IrYRa2O6 (Fm-3m) by r2SCAN → interband imaginary permittivity ε″ at 0.5 eV 3.0, interband imaginary permittivity ε″ at 0.75 eV 0.41, interband imaginary permittivity ε″ at 1 eV 0.06, interband imaginary permittivity ε″ at 1.25 eV 0.00, interband imaginary permittivity ε″ at 1.5 eV 0.00, interband imaginary permittivity ε″ at 2 eV 1.1